DFT-r2SCAN run on Sr2LuSbO6 in C2/m finished: Sr-site bond length averaged over the 5 nearest neighbours = 2.621 Å
DFT-r2SCAN run on NbLaSr₂O₆ in C2/m finished: Sr-site bond length averaged over the 5 nearest neighbours = 2.569 Å